First-principles data

| crystal | symmetry | system | theory | remark | result |
|---|---|---|---|---|---|
| Sr2Nb5O9 | P4/mmm | structure optimized with r2SCAN | r2SCAN + Boltzmann transport with a constant mean free path | this method missed its lab check; so anisotropic that a polycrystal's value can lie far from the mean | ordinary Hall coefficient R_0 at 295 K in a weak field parallel to a (negative for electron-like carriers) -2.79 ×10⁻¹⁰ m³/C; low-field ordinary Hall coefficient R_H at 295 K for B ∥ c -4.11 ×10⁻¹⁰ m³/C; direction-averaged ordinary low-field Hall coefficient R_H at 295 K (negative for electrons) -3.23 ×10⁻¹⁰ m³/C |
| the gas-phase reaction SiCl3(NHtBu) → SiCl3(NH2) + Me2C=CH2 | - | - | PBE0-D3(BJ) | not checked against measurements | enthalpy change of the reaction at 298 K 73.5 kJ mol⁻¹; entropy of reaction at 298 K and 1 bar 190 J/(mol K) |
| a-HfO2 with a surface OH coverage of 6.7 per nm² | - | reaction O-H* + Hf(MeCp)2Me(OMe) → O-Hf(MeCp)2(OMe)* + CH4 (Hf(MeCp)2Me(OMe) = methoxo(methyl)bis(methylcyclopentadienyl)hafnium) at a full inhibitor layer of trimethoxy(propyl)silane (bound by Si(nPr)(OMe)3 + H* → SiC5H13O2* + CH4O; 2.5 per nm²), less one molecule per cell,, 1.19 nm² supercell | HSE06-D3(BJ)//r2SCAN+rVV10 | not checked against measurements; one patch of a glass that a learned potential made | reaction energy from the separated reactants to the adsorbed products -1.25 eV; overall reaction energy, separated reactants to separated products -1.35 eV |
| diffusion of the Al self-interstitial along the Σ5 (210)[001] symmetric tilt grain boundary in CsCl-type RuAl | - | - | DFT (PBEsol) | not checked against measurements | E_m along [001] 1.33 eV; E_m along [1-20] 2.93 eV |
| SiO2 on Si0.75Ge0.25(001) pseudomorphic to Si | - | Si dangling bond (backed by two Si and one Ge, a model of the Pb1 centre) near the interface, 1.0 angstroms inside the Si0.75Ge0.25 from interface 1 | hybrid DFT (HSE06) | one site in one model | net spin polarization N↑ − N↓ in charge state 0 1 μB; nearest-neighbour distance of the Si atom (Si–Si), q = 0 2.317 angstrom; Q(Si) from IAO analysis, charge state 0 -0.09 e; largest atomic Hirshfeld spin population, on Si, charge state 0 0.57 μB |
| P-doped silica glass (PSG, atomic P/Si = 1/8, Si32P4O74 supercell) | - | one CH4 molecule, most stable site in a single supercell, center 2.99 Å from the nearest unperturbed host atom, shortest guest–host distance d(H–O) = 2.53 Å | r2SCAN on r2SCAN+rVV10 geometries | not checked against measurements; the glass is a bond-switching model | E_sol (vs. free gas, < 0 if bound) -0.03 eV |
| amorphous Si3N4, surface groups: 4.3 NH2/nm² + 4.3 NH/nm² | - | reaction [C2H3O2]* + HfCp2Me2 → Me* + [C2H3O2]Hf(C5H5)2Me (HfCp2Me2 = bis(cyclopentadienyl)dimethylhafnium) at a full inhibitor layer of acetic acid (bound by AcOH + NH2* → C2H3O2* + NH3; 4.3 per nm²), A = 1.16 nm², P = 10 Pa | transition-state theory on ωB97M-V//r2SCAN+rVV10 | not checked against measurements; from a constrained structure, not a true saddle; its edge-sharing tetrahedra may be unusually reactive; one patch of a glass that a learned potential made; other bonds change too; the slab has a lower form; the true top may be higher; with estimated vibrations | log10 of the surface reaction rate constant relative to the adsorbed state, k in s⁻¹, T = 250 °C -14.5 |
| HfZrO4 | Pc | Al on Hf's site next to a vacancy of O, polar orthorhombic phase, Hf and Zr in alternate (001) planes, charge +1, on the O site with 2 Hf at 2.04 to 2.13 Å and 1 Zr at 2.17 Å, atom: O with 1 Al at 1.90 Å, 1 Hf at 2.10 Å and 1 Zr at 2.23 Å, 1.9 Å from the defect | PBEsol ΔSCF on r2SCAN geometries | such values missed their lab check | O 1s core-level shift relative to the same site in the perfect crystal 0.37 eV; O 1s binding energy minus its site-averaged value in the defect-free lattice 0.14 eV |